r2SCAN+D3(BJ)-ATM run on Ga2Al4AsSb5 (C2, monoclinic), neutral Sb-on-Al antisite (Sb_Al) (next to 4 Sb), 36-atom supercell, referenced to the pure elements (remark: doubtful: it includes the strain energy of another functional's geometry) finished: E_form = 2.11 eV
r2SCAN+rVV10 run on Ti2Pt2Se7Te (Pm), neutral Pt-on-Ti antisite (site 2 of 2), 24-atom cell, from the pure elements finished: E_form = 3.11 eV